GGA-PBE gives L11 PtCu (+3% biaxial strain in the (0001) plane) a mean Fermi velocity of 6.056 10⁵ m/s, an energy relative to the unstrained cell of 23.69 meV/atom, a Drude plasma energy (mean over directions) of 6.558 eV, a Drude plasma energy (in the basal plane) of 7.356 eV, a Drude plasma energy (along c) of 4.562 eV and a resistivity times mean free path, ρλ (mean over directions) of 8.675 10⁻¹⁶ Ω m².
BLYP gives niobium monocarbide (NbC) [P63/mmc] (on the lattice of NbN) (remark: doubtful) a mean Fermi velocity of 4.017 10⁵ m/s.
r²SCAN predicts that B2 CoAl [Pm-3m] (+1% uniaxial strain along [001]) (remark: doubtful) has a mean Fermi velocity of 2.912 10⁵ m/s.
r²SCAN predicts that Ru2GeTi [P4/mmm] has a mean Fermi velocity of 3.557 10⁵ m/s.
r²SCAN predicts that hcp Zn [P63/mmc] (-2.4% biaxial strain in the (0001) plane) (remark: doubtful) has a mean Fermi velocity of 14.73 10⁵ m/s and an energy relative to the unstrained cell of 3.277 meV/atom.
PW91 predicts that alpha-nickel monosulfide [P63/mmc] (remark: doubtful) has a mean Fermi velocity of 3.594 10⁵ m/s.
r²SCAN gives hcp rhenium [P63/mmc] (remark: doubtful) a mean Fermi velocity of 5.271 10⁵ m/s.
DFT-LDA predicts that hcp scandium has a mean Fermi velocity of 2.466 10⁵ m/s.
r²SCAN gives hcp Mg [P63/mmc] (+1% biaxial strain in the (0001) plane) (remark: doubtful) a mean Fermi velocity of 9.260 10⁵ m/s.
r²SCAN predicts that Al [Fm-3m] (remark: doubtful) has a mean Fermi velocity of 15.24 10⁵ m/s.
revPBE gives β1-trinickel silicide a mean Fermi velocity of 1.660 10⁵ m/s.
GGA-PBEsol predicts that ZrAu2In [Fm-3m] (on the lattice of ZrCu2In) (remark: doubtful) has a mean Fermi velocity of 7.395 10⁵ m/s.
r²SCAN gives HfTaN2 [P-6m2] (remark: doubtful) a mean Fermi velocity of 4.979 10⁵ m/s.
GGA-PBEsol predicts that α-tantalum hemicarbide (+1% uniaxial strain along [0001]) (remark: doubtful) has a mean Fermi velocity of 3.982 10⁵ m/s, a Drude plasma energy (mean over directions) of 3.377 eV, a Drude plasma energy (in the basal plane) of 3.251 eV and a Drude plasma energy (along c) of 3.614 eV.
GGA-PBEsol gives CdIn2 [Fm-3m] (remark: doubtful) a mean Fermi velocity of 13.15 10⁵ m/s.